Q: What does mBJ give for a manganese-on-yttrium substitution in C₃N₆Y₂ (space group C2/m, no. 12) (doped with 25% manganese)?
A: The total spin magnetic moment of the cell is 4 Bohr magnetons and the maximum local spin moment is 3.716 Bohr magnetons.

Q: What does N12 give for Ga replacing Pb (Ga_Pb) in pyrite-type lead dioxide (space group Pa-3) (1/8 substitution)?
A: The total spin magnetic moment of the cell is 1.032 Bohr magnetons and the maximum local spin moment is 0.135 Bohr magnetons.

Task: estimate the r²SCAN result for As replacing Se (As_Se) (site 1 of 3) in Rb2Sb2SSe3 (space group P1) (1/12 substitution).
Answer: total spin magnetic moment of the cell 1 Bohr magnetons and maximum local spin moment 0.311 Bohr magnetons

Task: estimate the r²SCAN+D3(BJ) result for Ru replacing Sn (Ru_Sn) in strontium orthostannate (Sr2SnO4) (space group P42/ncm) (1/4 substitution).
Answer: total spin magnetic moment of the cell 2 Bohr magnetons and maximum local spin moment 1.249 Bohr magnetons

Task: estimate the GGA-PBEsol result for a neutral Mo-on-Y antisite defect (Mo_Y) (site 1 of 2) in Y2SiMoO8 (space group C2) (24-atom supercell) (remark: doubtful: it relaxed to a cell whose proportions differ from the given one's by over 8%).
Answer: total spin magnetic moment of the cell 3 Bohr magnetons and maximum local spin moment 1.759 Bohr magnetons

Q: What does GGA-PBEsol give for W substituting for Ta in NaBi2TaO6 (space group R3) (1 in 4)?
A: The total spin magnetic moment of the cell is 1 Bohr magnetons.

Q: What does r²SCAN give for Fe replacing Mg (Fe_Mg) in trirutile-type magnesium tantalate (1/4 substitution)?
A: The total spin magnetic moment of the cell is 4 Bohr magnetons and the maximum local spin moment is 3.556 Bohr magnetons.

Task: estimate the vdW-DF-C09 result for a neutral H interstitial defect (H_i) in BaCoO2 (space group P3121) (36-atom supercell).
Answer: total spin magnetic moment of the cell 26 Bohr magnetons and maximum local spin moment 2.475 Bohr magnetons

Q: What does GGA-PBEsol give for Ti replacing Bi (Ti_Bi) in eulytine (bismuth orthosilicate) (1/8 substitution)?
A: The total spin magnetic moment of the cell is 1 Bohr magnetons and the maximum local spin moment is 0.717 Bohr magnetons.

Q: What does HISS give for Mg replacing W (Mg_W) in tetragonal barium tungstate (x_Mg = 25%)?
A: The total spin magnetic moment of the cell is 4 Bohr magnetons.

Q: What does r²SCAN+D4 give for Cl replacing S (Cl_S) (site 3 of 3) in a sheet of indium sulfide (In2S3) (1/12 substitution) (remark: doubtful)?
A: The total spin magnetic moment of the cell is 0.330 Bohr magnetons and the maximum local spin moment is 0.069 Bohr magnetons.

Task: estimate the LDA result for S substituting for I (site 2 of 2) in Na5BrI4 (space group I4/mmm) (1 in 12).
Answer: total spin magnetic moment of the cell 1 Bohr magnetons and maximum local spin moment 0.745 Bohr magnetons

Task: estimate the GGA-PBEsol result for Mn replacing Cd (Mn_Cd) in Cd2GeAs4 (space group Pnma) (1/8 substitution) (remark: doubtful: the moment doesn't fit the electron count, so bands are partly filled on this k-mesh).
Answer: total spin magnetic moment of the cell 4.889 Bohr magnetons and maximum local spin moment 4.009 Bohr magnetons

Task: estimate the r²SCAN result for Cl replacing O (Cl_O) (6-fold site) in K3NO3 (space group I4cm) (1/12 substitution).
Answer: total spin magnetic moment of the cell 1 Bohr magnetons and maximum local spin moment 0.194 Bohr magnetons

Q: What does GGA-PBEsol give for a neutral Cd-site vacancy (V_Cd) (site 2 of 3) in Cd5HgTe6 (space group R3) (24-atom supercell) (remark: doubtful: the moment doesn't fit the electron count, so bands are partly filled on this k-mesh)?
A: The total spin magnetic moment of the cell is 0.944 Bohr magnetons and the maximum local spin moment is 0.110 Bohr magnetons.

Task: estimate the HSE06 result for Co replacing Ru (Co_Ru) in RuAgCuO4 (space group Imma) (1/4 substitution) (remark: doubtful).
Answer: total spin magnetic moment of the cell 7 Bohr magnetons and maximum local spin moment 2.067 Bohr magnetons

Task: estimate the SOGGA11 result for Ga replacing Si (Ga_Si) in BaSr2MgSi2O8 (space group P-3m1) (1/6 substitution).
Answer: total spin magnetic moment of the cell 1 Bohr magnetons and maximum local spin moment 0.268 Bohr magnetons

Task: estimate the r²SCAN result for Pb substituting for Na in NaLaNiWO6 (space group P21/m) (1 in 4).
Answer: total spin magnetic moment of the cell 7 Bohr magnetons and maximum local spin moment 1.621 Bohr magnetons

Q: What does AM05 give for a neutral In-site vacancy (V_In) (site 2 of 2) in ordered In0.75Al0.25N (space group Amm2) (32-atom supercell)?
A: The total spin magnetic moment of the cell is 2.999 Bohr magnetons and the maximum local spin moment is 0.630 Bohr magnetons.

Q: What does HSE06+D3(BJ) give for Ta replacing In (Ta_In) (site 2 of 2) in gamma-indium monoselenide (space group R3m) (1/14 substitution)?
A: The total spin magnetic moment of the cell is 2 Bohr magnetons and the maximum local spin moment is 1.119 Bohr magnetons.

Task: estimate the LDA result for Cl replacing O (Cl_O) (3-fold site) in vanadium pentoxide (V2O5) (space group C2/m) (1/20 substitution).
Answer: total spin magnetic moment of the cell 1 Bohr magnetons and maximum local spin moment 0.408 Bohr magnetons

Task: estimate the TASK result for a neutral Br self-interstitial (Br_i) in ZrSe2Br2 (space group P-1) (30-atom supercell).
Answer: total spin magnetic moment of the cell 1 Bohr magnetons and maximum local spin moment 0.261 Bohr magnetons

Task: estimate the BEEF-vdW result for a neutral Cd vacancy in CdSnAs2 (space group P-4m2) (32-atom cell) (remark: doubtful).
Answer: total spin magnetic moment of the cell 0.482 Bohr magnetons and maximum local spin moment 0.033 Bohr magnetons

Q: What does HSE06+SOC give for Ti replacing Ga (Ti_Ga) (site 1 of 2) in InGa2Sb3 (space group Cc) (1/12 substitution)?
A: The total spin magnetic moment of the cell is 1.004 Bohr magnetons and the maximum local spin moment is 0.047 Bohr magnetons.